- Cu3 In1 O6 Y2 (C2/m): PBEsol+U (remark: doubtful: it includes the strain energy of another functional's geometry) energy of mixing from YCuO2 and InCuO2 in the R-3m structure 24.42 meV/atom